Calculated properties

[MGGAC] Bi2STeI2, sheet (remark: doubtful): electron affinity (EA) = 4.58 eV
[GGA-PBEsol] InAl2NP2 [Imm2], (100) surface, 5.6 Å film: E_vac − E_VBM = 5.47 eV
[HSE06 hybrid DFT] NiTa2O6 [P42/mnm], (100) surface, 4.7 Å film: E_vac − E_VBM = 8.64 eV
[r2SCAN meta-GGA] Pb₃CdSeTe₃ [Amm2], substitutional Al impurity at the Pb site (next to 2 Se and 4 Te), 1 in every 12 substituted: unit-cell parameter a = 4.370 Å, lattice constant b = 8.903 Å, lattice constant c = 13.06 Å, average distance from the dopant site to its 6 nearest neighbors = 2.895 Å, volume change per atom = -1.531 %
[GGA-PBEsol] Au6Ag5Ge [C2/m], (010) surface, 13.0 Å film: work function φ = 4.69 eV
[r2SCAN meta-GGA] TiTaCo₄Pt₂ [Pmm2], neutral Co vacancy (site 3 of 4), 32-atom supercell, referenced to the pure elements (remark: doubtful): formation enthalpy = 2.08 eV
[r2SCAN meta-GGA] La₂Ni₄AgP₃ [P4̄m2], neutral Ni interstitial, 30-atom supercell, referenced to the pure elements: formation enthalpy = 1.09 eV
[GGA-PBEsol] Co2PdNi4 [R-3m], (11-20) surface, 3.8 Å film: D(E) averaged from about 0.2 eV below to about 0.2 eV above EF = 1.582 states/eV per atom, spin polarization around the Fermi energy = -78.44 %, maximum local spin moment = 2.014 μB
[HSE12] In₅As₂Sb₃ (010) surface [Cm], 9.0 Å thick: electron affinity (EA) = 3.64 eV
[r2SCAN+rVV10] Ba₃Au (110) surface [Cmcm], 4.2 Å thick: surface energy per unit area = 0.46 J/m2
[r2SCAN meta-GGA] CrMnRuSb [F4̄3m]: unit-cell parameter a = 6.331 Å
[rVV10] Sb2AsS2 [C2/m], Al substituting for As, 1 in 6: substitutional energy = 0.64 eV
[GGA-PBEsol] UAu2Al2 [Cmme] (remark: not the ground state): total magnetic moment per atom = 0.47 μB per atom
[HSE06 hybrid DFT] double perovskite LiLa₂ReO₆, neutral Re vacancy, 40-atom simulation cell: calculated widest gap in the density of states around EF = 2.054 eV, calculated E_gap (HOMO-LUMO) = 0.274 eV, total magnetic moment per cell = 1 μB, maximum local spin moment = 0.464 μB
[r2SCAN meta-GGA] CaAlAsO [P6₃mc], neutral interstitial Ar, 32-atom supercell, referenced to the pure elements: formation enthalpy = 3.95 eV
[r2SCAN+D3(BJ)-ATM] YCu4 [I4/mmm], (001) surface, 8.9 Å film: work function φ = 3.47 eV